First-principles data

K2GeTe4 in P21/c; r²SCAN+rVV10; Vzz(Ge) -6.35 ×10²¹ V/m²; Ge quadrupolar asymmetry parameter ηQ 0.64; Ge NQCC (absolute value) 30.1 MHz; highest Ge NQR frequency 4.85 MHz
Sc5Fe2Au in I4/mcm; r²SCAN; Vzz(Fe) -2.94 ×10²¹ V/m²; Fe quadrupolar asymmetry parameter ηQ 0.19
K2WOCl5 in I4mm; r²SCAN+U+rVV10; Vzz(K) 0.78 ×10²¹ V/m²; K quadrupolar asymmetry parameter ηQ 0.38; K NQCC (absolute value) 1.14 MHz; highest K NQR frequency 0.581 MHz; Vzz(W) -15.6 ×10²¹ V/m²; W quadrupolar asymmetry parameter ηQ 0.00
Cs5IF4 in C2/m; r²SCAN+rVV10; Vzz(I) -10.7 ×10²¹ V/m²; I quadrupolar asymmetry parameter ηQ 0.45; I NQCC (absolute value) 178 MHz; highest I NQR frequency 51.4 MHz
CsNpSe2F in P21/m; r²SCAN+rVV10; Vzz(Cs) -3.27 ×10²¹ V/m²; Cs quadrupolar asymmetry parameter ηQ 0.13; Cs NQCC (absolute value) 0.271 MHz; highest Cs NQR frequency 0.058 MHz; Vzz(F) 2.92 ×10²¹ V/m²; F quadrupolar asymmetry parameter ηQ 0.09
CaRh2Ga2 in P4/mbm; r²SCAN; Vzz(Ca) 6.88 ×10²¹ V/m²; Ca quadrupolar asymmetry parameter ηQ 0.00; Ca NQCC (absolute value) 6.79 MHz; highest Ca NQR frequency 1.46 MHz; Vzz(Rh) -8.35 ×10²¹ V/m²; Rh quadrupolar asymmetry parameter ηQ 0.14
Ti2Pt4Cu3 in C2/m; r²SCAN; Vzz(Ti) 2.81 ×10²¹ V/m²; Ti quadrupolar asymmetry parameter ηQ 0.47; Ti NQCC (absolute value) 16.8 MHz; highest Ti NQR frequency 3.51 MHz
ScFe2BC in Cmcm; r²SCAN; Vzz(Sc) 3.25 ×10²¹ V/m²; Sc quadrupolar asymmetry parameter ηQ 0.09; Sc NQCC (absolute value) 17.3 MHz; highest Sc NQR frequency 3.70 MHz; Vzz(Fe) 2.82 ×10²¹ V/m²; Fe quadrupolar asymmetry parameter ηQ 0.39